DFT results

With rev-vdW-DF2, we obtain for the reaction SiF3CH3* → CH3* + SiF3* on Pt(111) (remark: this method missed its lab check) an activation barrier from the adsorbed reactant of 1.22 eV and an energy of the transition state relative to the gas-phase reactant of 0.91 eV.